DFT results

α-cristobalite SiO2(101) surface with 4.9 single silanol groups/nm², reaction O-Si(SiCl3)Cl2* + Me2NNH2 → O-Si(SiCl3)Cl(NHNMe2)* + HCl (co-reactant's ligand exchange; following O-H* + Si2Cl6 → O-Si(SiCl3)Cl2* + HCl; the grafted Si is bonded to one O of the surface; SiCl3 = trichlorosilyl), simulation cell of area 1.63 nm² by RPBE//r²SCAN+rVV10 (remark: r2SCAN+rVV10 missed its lab check on barriers; a higher saddle may lie on the way; no saddle was found) -> activation energy from the adsorbed state 0.30 eV